According to r²SCAN+rVV10, the reaction Hf(NEtMe)4 → Hf(NEtMe)3* + NEtMe* (with further changes of bonds; Hf(NEtMe)4 = tetrakis(ethylmethylamido)hafnium) on (0001) facet of wurtzite-type ZnO bearing 5.6 bridging hydroxyl (OH) groups per square nanometer (in-plane cell area 1.08 nm²) (remark: crowded by its periodic images; the polar slab has an unscreened field) has an atoms-in-molecules (AIM) charge of the reacting Zn atom at the transition state of 1.24 e, an atoms-in-molecules (AIM) charge of the reacting O atom at the transition state of -1.31 e, an atoms-in-molecules (AIM) charge of the reacting Hf atom at the transition state of 2.57 e and an atoms-in-molecules (AIM) charge of the reacting N atom at the transition state of -1.17 e.